SnSi₂C₃ (#156)
functional: MACE-MPA-0 (machine-learned potential)
remark: without LO-TO splitting
highest optical phonon frequency at Γ: 801 cm-1

rutile TiO₂, biaxially strained by +1% in the (001) plane
functional: revPBE
remark: without LO-TO splitting
highest optical phonon frequency at Γ: 739 cm-1
measured: unstrained TiO2 (rutile, P42/mnm): highest zone-centre phonon 826 cm⁻¹ (Raman-active B2g mode)